First-principles data

crystal & case & theory & remark & result \\
\hline
a 4-atom Al cluster on bare TiN(100) & unreacted with the surface & DFT (PBEsol) & the same calculation in r2SCAN+rVV10 missed its lab check & energy of the heaped or upright form less the flat-lying form 1.54 eV \\
Zr(NEt2)4 adsorbed on hydroxylated α-Al2O3(0001), with 15.3 bridging OH per nm² & molecularly adsorbed at 0.73 per nm² & r²SCAN+rVV10 & - & Bader charge on the adsorbate (net, positive for electron loss) 0.01 e; adsorbate-induced shift of the vacuum level 0.01 eV \\